* YNi<sub>2</sub>Si<sub>2</sub> [No. 139], (1 0 3) face, slab: large: r2SCAN adsorption energy of H by r2SCAN -0.51 eV, adsorption energy of N by r2SCAN -1.23 eV, adsorption energy of H less that of N by r2SCAN 0.73 eV
* Sr3Lu4O9 [R32]: r2SCAN shear modulus 57 GPa, Young's modulus 150 GPa
* Ce<sub>7</sub>In<sub>3</sub>O<sub>2</sub> [No. 139], (0 0 1) face: PET-MAD, on structures that it relaxed and DFT didn't (remark: on (001), next to Ce) energy of N2's fragments side by side by a learned potential, which relaxed the structures -3.80 eV
* SrCaInTaO<sub>6</sub> [No. 7]: r2SCAN formation energy -2.97 eV per atom
* Ba4Bi3 [I-43d], face: (1 0 0): r2SCAN+rVV10 (remark: with most of the surface rearranged) mean surface energy of the equilibrium shape 0.54 J/m², share of the equilibrium shape on its main form of face 40 %, flatness of the equilibrium shape 1, elongation of the equilibrium shape 1, sphericity of the equilibrium shape 0.96, formation energy of a 5 nm particle -0.988 eV per atom
* Ca<sub>2</sub>NiTeO<sub>6</sub> [No. 14], (0 1 1) face: r2SCAN ionization potential 5.13 eV
* Lu<sub>2</sub>Zn<sub>6</sub>Th<sub>2</sub>O<sub>6</sub>S<sub>7</sub> [No. 115], neutral O monovacancy (V<sub>O</sub>), μ_O at the O-rich limit: r2SCAN formation energy 7.03 eV
* NiTe<sub>2</sub> [No. 194]: r2SCAN net magnetic moment 0.00 μB per atom
* Ce<sub>7</sub>Y<sub>2</sub>Pt<sub>2</sub>Pa<sub>2</sub>O<sub>24</sub> [No. 44]: HSE06 calculated least direct gap 2.12 eV
* TlLa<sub>6</sub>Hf<sub>10</sub>Se<sub>6</sub>S<sub>20</sub> [No. 12]: r2SCAN net magnetic moment 0.00 μB per atom
* ordered Sr<sub>0.75</sub>Ca<sub>0.25</sub>O [No. 221]: HSE06 calculated band gap 4.86 eV
* Ag<sub>3</sub>Al<sub>5</sub>S<sub>9</sub> [No. 1], spin-restricted: r2SCAN+rVV10 calculated least direct gap 2.40 eV